Calculated properties

1. dipotassium diselenide in P-62m, no. 189, neutral native K interstitial (K_i), supercell of 36 atoms: DD-r²SCANH (remark: doubtful) net spin moment of the cell 1 μB
2. AlSeAt in C2/m, no. 12, neutral native At interstitial (At_i), supercell of 36 atoms: rVV10 net spin moment of the cell 1 μB, largest spin moment on one atom 0.259 μB